First-principles data

- SiO2 film on (1-100)-oriented 4H-SiC, C atom (bonded to 1 O at 1.53 Å and 3 Si at 1.89 to 1.92 Å; 2.2 Å from the defect's centre; 1.1 Å into the 4H-SiC from the interface) at interstitial H (charge +1; 0.5 Å into the amorphous SiO2 from the interface) in a stack: HSE06 ΔSCF (remark: atoms' shifts narrowly missed their lab check; one small model of the interface) XPS binding-energy shift of C 1s from the same atom's defect-free value 1.23 eV
- baddeleyite-type HfO2, C–Sn complex (C(O)–Sn(Hf)), charge -2, on the O site with 4 Hf at 2.14 to 2.25 Å, atom: C with 1 Sn at 2.05 Å, 3 Hf at 2.16 to 2.18 Å and 1 O at 2.62 Å, part of the defect: PBEsol ΔSCF on r2SCAN geometries (remark: such values missed their lab check) C 1s core-level shift with respect to the carbon interstitial in the +4 charge state -11.09 eV
- SiO2(101) (α-cristobalite, single SiOH: 4.9 nm⁻²), C atom (bonded to 3 H and C; one of 2 alike) of intact adsorbed AlMe2(OiPr), coverage 0.61 × 10¹⁴ cm⁻²: PBEsol ΔSCF on r2SCAN+rVV10 geometries (remark: not checked against measurements) C 1s BE shift from gas-phase Al(CH3)2(OiPr) (reference atom: C bonded to 3 H and C) -0.28 eV
- Si(110):H with a single H on every topmost Si atom, C atom (in C2H5; bonded to 3 H and C) of reacted C2H4 (turned into C2H5 (with H from the slab, on Si)), coverage 0.80 × 10¹⁴ cm⁻²: r2SCAN ΔSCF on r2SCAN+rVV10 geometries (remark: not checked against measurements; other products may be lower) ΔBE(C 1s) vs. C bonded to 2 H and C in C2H4(g) -1.40 eV, initial-state C 1s binding energy shift with respect to C bound to 2 H and another C in gaseous C2H4 0.12 eV, relaxation contribution to the C 1s chemical shift, referenced to carbon bonded to 2 H and one C in the free C2H4 molecule -1.52 eV
- bare Cu(111) surface, C atom (in C6H15InN; bonded to 3 H and N; one of 2 alike) of reacted (3-dimethylaminopropyl)dimethylindium (split into C6H15InN (on Cu) and CH3 (on Cu)), coverage 1.14 × 10¹⁴ cm⁻²: PBEsol ΔSCF on r2SCAN+rVV10 geometries (remark: not checked against measurements; other products may be lower) core-level C 1s binding-energy shift (relative to C bonded to 3 H and N in gaseous InMe2(dmp), after adding the adsorbate-free surface's work function) -1.11 eV
- bare Ru(0001) surface, C atom (in C8H8O2Ru; bonded to 2 H and 2 C; one of 2 alike) of reacted tricarbonyl(1,3-cyclohexadiene)ruthenium (split into C8H8O2Ru (on Ru) and CO (on Ru)), coverage 0.99 × 10¹⁴ cm⁻²: r2SCAN ΔSCF on r2SCAN+rVV10 geometries (remark: not checked against measurements; other products may be lower; a charge-transfer final state, so the main line may lie higher) core-level C 1s binding-energy shift (relative to C bonded to 2 H and 2 C in gaseous Ru(chd)(CO)3, after adding the adsorbate-free surface's work function) -1.01 eV, final-state (screening) part of the C 1s shift (relative to C bonded to 2 H and 2 C in gaseous Ru(chd)(CO)3, after adding the adsorbate-free surface's work function) -1.69 eV
- Ir(111) with a quarter monolayer of O adsorbed at fcc hollows in a (2×2) pattern, C atom (bonded to 3 H and N; C-N 1.46 Å; one of 2 alike) of intact adsorbed SiMe2(NMe2)2, coverage 0.98 × 10¹⁴ cm⁻²: PBEsol ΔSCF on r2SCAN+rVV10 geometries (remark: not checked against measurements) C 1s core-level shift relative to C bonded to 3 H and N in gas-phase SiMe2(NMe2)2 after adding the work function of the adsorbate-free surface 0.10 eV
- clean (0001) face of Al2O3 in the alpha phase, C atom (in CH3; bonded to 3 H, and to Al of the surface; one of 2 alike) of reacted AlMe3 (split into CH3Al (on O) and 2 × CH3 (on Al)), coverage 0.73 × 10¹⁴ cm⁻²: PBEsol ΔSCF on r2SCAN+rVV10 geometries (remark: not checked against measurements; other products may be lower) chemical shift of the carbon 1s binding energy relative to carbon bound to 3 H and Al in vapour-phase trimethylaluminium -1.76 eV
- bare Co(0001) surface, C atom (bonded to H, O and C, and to Co of the surface) of intact adsorbed MeCHO, coverage 1.19 × 10¹⁴ cm⁻²: RPBE ΔSCF on r2SCAN+rVV10 geometries (remark: not checked against measurements) core-level C 1s binding-energy shift (relative to C bonded to H, O and C in gaseous MeCHO, after adding the adsorbate-free surface's work function) -4.25 eV
- clean cubic TaN(100) in a distorted geometry, C atom (in C5H7O; bonded to 3 H and C; one of 2 alike) of reacted acetylacetone (enol) (split into C5H7O (on Ta) and OH (on Ta)), coverage 0.65 × 10¹⁴ cm⁻²: RPBE ΔSCF on r2SCAN+rVV10 geometries (remark: not checked against measurements; the thin slab distorts; the surface is metastable, as it has a lower form; the slab is probably too thin, so it may be 0.4 eV off; other products may be lower) core-level C 1s binding-energy shift (relative to C bonded to 3 H and C in gaseous Hacac, 1.49 Å from its heavy neighbour, after adding the adsorbate-free surface's work function) -3.19 eV
- β-Si3N4(0001) (6.0 NH2/nm², 6.0 NH/nm²), C atom (in C10H24N3W; bonded to N and 3 C; one of 2 alike) of the adsorbed product of the step N-H* + W(NtBu)2(NMe2)2 → N-W(NtBu)2(NMe2)* + HNMe2, coverage 0.67 × 10¹⁴ cm⁻²: PBEsol ΔSCF on r2SCAN+rVV10 geometries (remark: not checked against measurements; the product may have lower forms) core-level C 1s binding-energy shift (relative to C bonded to N and 3 C in gaseous W(NtBu)2(NMe2)2) -0.90 eV
- amorphous Si2N2O with 1.7 NH2, 3.4 OH and 3.4 NH per nm², C atom (in C5HF6O2, which has no bond to the surface; bonded to H and 2 C) of reacted hexafluoroacetylacetone (enol) (split into C5HF6O2 (with no bond to the surface) and H (on N)), coverage 0.85 × 10¹⁴ cm⁻²: r2SCAN ΔSCF on r2SCAN+rVV10 geometries (remark: not checked against measurements; one small patch, and a learned potential made the glass; the surface is metastable, as it has a lower form; other products may be lower) C 1s binding energy shift vs. C bound to H and 2 C in gaseous hexafluoroacetylacetone -2.80 eV, initial-state part of the C 1s shift (relative to C bonded to H and 2 C in gaseous Hhfac) -1.74 eV, final-state (screening) part of the C 1s shift (relative to C bonded to H and 2 C in gaseous Hhfac) -1.06 eV
- Si0.5Ge0.5(100)-(2×1) with the dangling bond of every dimer atom saturated by one H, C atom (in C5H11O2; bonded to 3 H and C; one of 3 alike) of reacted tBuCOOH (turned into C5H11O2 (with H from the slab, on Si)), coverage 0.82 × 10¹⁴ cm⁻²: PBEsol ΔSCF on r2SCAN+rVV10 geometries (remark: not checked against measurements; one random arrangement of the alloy; other products may be lower) core-level C 1s binding-energy shift (relative to C bonded to 3 H and C in gaseous tBuCOOH) -1.00 eV
- bare TiN(100), C atom (bonded to 2 H, C and Ga) of intact adsorbed GaEt3, coverage 0.86 per nm²: r2SCAN ΔSCF on r2SCAN+rVV10 geometries (remark: not checked against measurements; the hole is probably overscreened in this small cell) core-level C 1s binding-energy shift (relative to C bonded to 2 H, C and Ga in gaseous GaEt3, after adding the adsorbate-free surface's work function) -1.98 eV, final-state (screening) part of the C 1s shift (relative to C bonded to 2 H, C and Ga in gaseous GaEt3, after adding the adsorbate-free surface's work function) -1.77 eV
- bare Mo(110), C atom (in C3H9Si; bonded to 3 H and Si) of reacted SiMe3Cl (split into C3H9Si (on Mo) and Cl (on Mo)), coverage 0.89 per nm²: RPBE ΔSCF on r2SCAN+rVV10 geometries (remark: not checked against measurements; other products may be lower) work-function-corrected C 1s BE shift (adsorbate-free surface Φ added) relative to C bonded to 3 H and Si in gas-phase TMSCl -1.81 eV
- clean (110)-oriented RuAl surface, C atom (bonded to O and Co) of intact adsorbed Co(CO)3(NO), coverage 1.00 × 10¹⁴ cm⁻²: RPBE ΔSCF on r2SCAN+rVV10 geometries (remark: not checked against measurements; at best metastable, as a reacted form is lower) ΔBE(C 1s) vs. C bonded to O and Co in Co(CO)3(NO)(g), bare-surface work function added -3.25 eV
- bare W(110) surface, C atom (in C5H15N2Si; bonded to 3 H and Si, and to W of the surface) of reacted SiMe2(NMe2)2 (split into C5H15N2Si (on W) and CH3 (on W)), coverage 0.88 × 10¹⁴ cm⁻²: PBEsol ΔSCF on r2SCAN+rVV10 geometries (remark: not checked against measurements; other products may be lower) C 1s core-level shift relative to C bonded to 3 H and Si in gas-phase SiMe2(NMe2)2 after adding the work function of the adsorbate-free surface -0.68 eV
- 4H-SiC, C monovacancy, 4H polytype, charge +2, on the C site with 4 Si at 1.89 Å, atom: C with 4 Si at 1.85 to 1.92 Å, 3.1 Å from the defect: PBEsol ΔSCF on r2SCAN geometries (remark: such values missed their lab check) ΔEB(C 1s) relative to the same site in the perfect lattice 0.93 eV, C 1s binding energy minus its site-averaged value in the defect-free lattice 0.95 eV
- monoclinic ZrO2 (P21/c), C–vacancy complex (C(O)–V(O)), charge 0, on the O site with 3 Zr at 2.05 to 2.16 Å and the O site with 4 Zr at 2.15 to 2.27 Å, atom: C with 4 Zr at 2.09 to 2.26 Å and 1 O at 2.71 Å, part of the defect: HSE06 ΔSCF on r2SCAN geometries (remark: such values missed their lab check) C 1s core-level shift with respect to the carbon interstitial in the +4 charge state -11.63 eV